Simulation summary

[DFT (LDA)] Pt2MoS4Se2 (P-6m2): mean density of states in a window of roughly ±0.2 eV centred on EF = 0.441 states/eV per atom
[DFT-PBEsol] Ni₄Nb (#87): bulk modulus K = 231 GPa